Computed values

Calculations on the recoil ejection of F from the surface of initially bare TiN(100), then modified (added F: 5.6 per nm²) (kick along the outward normal to the F atom, which has 1 F-Ti bond to the surface and is outermost, 0.71 nm² cell at 0 K, one trajectory after a recoil of 6.625 eV) with r2SCAN molecular dynamics (remark: the fragment may still share charge with the slab where its flight was stopped) yield a mag. moment on the F (atomic spheres, 6.85 fs) of 0.00 Bohr magnetons, a mag. moment on the F (atomic spheres, 14.96 fs) of 0.00 Bohr magnetons, a mag. moment on the F (atomic spheres, 23.1 fs) of 0.00 Bohr magnetons, a mag. moment on the F (atomic spheres, 34.72 fs) of 0.31 Bohr magnetons and a mag. moment on the F (atomic spheres, 47.89 fs) of 0.43 Bohr magnetons.